Simulation summary

| compound | symmetry | method | remark | electron band mass [m_e] |
|---|---|---|---|---|
| LiBaAlF6 | P312 | vdW-DF-C09 | - | 0.57 |
| Gd2Ge2O7 | C2/m | GGA-PBEsol | doubtful | 1.63 |
| RbK2NbO4 | I-42m | r²SCAN | - | 0.60 |
| ordered Sn0.125Si0.375Ge0.5C | Fmm2 | DFT-LDA | - | 0.39 |
| SrVZnF6 | P312 | r²SCAN | - | 0.57 |
| Ti2Pt2S6TeSe | P1 | HSE06+D3(BJ) | - | 0.40 |
| In2V2O7 | C2/m | r²SCAN | - | 0.84 |
| RhSbS3 | P2_1/m | mTASK | doubtful: the gap is so narrow that the bands may be inverted | 0.65 |
| NbCoTe2 | P3m1 | rVV10 | - | 0.82 |
| BeHgZn2S4 | R3m | vdW-DF2 | - | 0.16 |
| K3Na3AsP2H3 | R3 | HSE | - | 0.27 |
| MoBiF6 | R-3 | GGA-PBEsol | - | 0.80 |